D022 NbPd$_{3}$ (space group I4/mmm) by r2SCAN → superconducting temperature at other mu star (0.10) 0.00 K, superconducting temperature at other mu star (0.16) 0.00 K
MgNiGa$_{2}$ (space group Cmcm) by r2SCAN → superconducting temperature at other mu star (0.10) 0.25 K, superconducting temperature at other mu star (0.16) 0.00 K
MoIr3 (space group P63/mmc) by r2SCAN → superconducting temperature at other mu star (0.10) 0.87 K, superconducting temperature at other mu star (0.16) 0.11 K
Y$_{2}$MgCu$_{2}$ (space group P4/mbm) by r2SCAN → superconducting temperature at other mu star (0.10) 4.2 K, superconducting temperature at other mu star (0.16) 2.2 K
CoSbTe (space group Pmn2$_{1}$) by PBEsol+SOC → superconducting temperature at other mu star (0.10) 0.00 K, superconducting temperature at other mu star (0.16) 0.00 K
LaAg$_{2}$Si$_{2}$ (space group I4/mmm) by r2SCAN → superconducting temperature at other mu star (0.10) 0.00 K, superconducting temperature at other mu star (0.16) 0.00 K
Hf$_{3}$C$_{2}$N (space group P$\bar{3}$m1) by r2SCAN → superconducting temperature at other mu star (0.10) 0.00 K, superconducting temperature at other mu star (0.16) 0.00 K
rock-salt hafnium nitride by PBEsol+SOC → superconducting temperature at other mu star (0.10) 9.8 K, superconducting temperature at other mu star (0.16) 5.2 K
Sc$_{2}$Pt (space group Pnma) by r2SCAN → superconducting temperature at other mu star (0.10) 1.1 K, superconducting temperature at other mu star (0.16) 0.28 K
CaNiIn2 (space group Cmcm) by r2SCAN → superconducting temperature at other mu star (0.10) 0.00 K, superconducting temperature at other mu star (0.16) 0.00 K
Y$_{3}$GaN (space group Pm$\bar{3}$m) by r2SCAN → superconducting temperature at other mu star (0.10) 0.00 K, superconducting temperature at other mu star (0.16) 0.00 K
Sc$_{3}$Ru$_{2}$Zn (space group P4/mmm) by r2SCAN → superconducting temperature at other mu star (0.10) 0.29 K, superconducting temperature at other mu star (0.16) 0.00 K
θ-copper dialuminide by r2SCAN → superconducting temperature at other mu star (0.10) 1.0 K, superconducting temperature at other mu star (0.16) 0.14 K
LaMgPt$_{4}$ (space group F$\bar{4}$3m) by PBEsol+SOC → superconducting temperature at other mu star (0.10) 1.2 K, superconducting temperature at other mu star (0.16) 0.42 K
V-phase Sc$_{2}$AlSi$_{2}$ by r2SCAN → superconducting temperature at other mu star (0.10) 0.00 K, superconducting temperature at other mu star (0.16) 0.00 K
La$_{2}$NiGa$_{10}$ (space group I4/mmm) by r2SCAN → superconducting temperature at other mu star (0.10) 0.00 K, superconducting temperature at other mu star (0.16) 0.00 K
Zr$_{5}$Ir$_{3}$ (space group P6$_{3}$/mcm) by r2SCAN → superconducting temperature at other mu star (0.10) 5.0 K, superconducting temperature at other mu star (0.16) 2.7 K
Sc$_{8}$N$_{5}$ (space group R$\bar{3}$m) by r2SCAN → superconducting temperature at other mu star (0.10) 0.34 K, superconducting temperature at other mu star (0.16) 0.00 K
Ti2MnRh2CuGa2 (space group P-4m2) by r2SCAN → superconducting temperature at other mu star (0.10) 0.00 K, superconducting temperature at other mu star (0.16) 0.00 K
PdSb2 (space group Pa-3) by PBEsol+SOC → superconducting temperature at other mu star (0.10) 0.00 K, superconducting temperature at other mu star (0.16) 0.00 K
Rh$_{6}$SnSb (space group Fm$\bar{3}$m) by PBEsol+SOC → superconducting temperature at other mu star (0.10) 0.86 K, superconducting temperature at other mu star (0.16) 0.13 K
vanadium aluminum carbide MAX phase (space group P6$_{3}$/mmc) by r2SCAN → superconducting temperature at other mu star (0.10) 0.64 K, superconducting temperature at other mu star (0.16) 0.00 K
BaSn (space group Cmcm) by PBEsol+SOC → superconducting temperature at other mu star (0.10) 0.00 K, superconducting temperature at other mu star (0.16) 0.00 K
Rh$_{7}$Zn$_{5}$B$_{3}$ (space group Pmma) by PBEsol → superconducting temperature at other mu star (0.10) 0.00 K, superconducting temperature at other mu star (0.16) 0.00 K
La$_{2}$Ir$_{2}$Cu (space group Immm) by PBEsol+SOC → superconducting temperature at other mu star (0.10) 2.3 K, superconducting temperature at other mu star (0.16) 1.0 K
LaMgPd$_{2}$P$_{2}$ (space group P$\bar{3}$m1) by r2SCAN → superconducting temperature at other mu star (0.10) 2.8 K, superconducting temperature at other mu star (0.16) 1.4 K
Ni$_{6}$BP$_{2}$ (space group P$\bar{6}$2m) by r2SCAN → superconducting temperature at other mu star (0.10) 0.00 K, superconducting temperature at other mu star (0.16) 0.00 K
Ba$_{3}$Al$_{2}$Si$_{2}$ (space group Immm) by r2SCAN → superconducting temperature at other mu star (0.10) 0.15 K, superconducting temperature at other mu star (0.16) 0.00 K
face-centered cubic lead by r2SCAN → superconducting temperature at other mu star (0.10) 7.5 K, superconducting temperature at other mu star (0.16) 6.0 K
La2Cu2GeSi (space group P-6m2) by r2SCAN → superconducting temperature at other mu star (0.10) 0.00 K, superconducting temperature at other mu star (0.16) 0.00 K
TaMo3 (space group Immm) by PBEsol+SOC → superconducting temperature at other mu star (0.10) 0.00 K, superconducting temperature at other mu star (0.16) 0.00 K
YMgZn (space group P$\bar{6}$2m) by r2SCAN → superconducting temperature at other mu star (0.10) 1.1 K, superconducting temperature at other mu star (0.16) 0.26 K